Simulation summary

dissociative electron attachment to gas-phase WF3Cl2 yielding WF3Cl⁻ + Cl was studied in PBE0-D3(BJ)//ωB97X-D3(BJ) (remark: not checked against measurements), where its thermodynamic threshold (T = 0 K) equals 1.26 eV.
the gas-phase dissociative electron attachment e⁻ + ZnEt(CF3) → Zn(CF3) + C2H5⁻ was studied in r2SCAN-D4//ωB97X-D3(BJ) (remark: not checked against measurements), where its thermodynamic threshold (T = 0 K) equals 3.08 eV.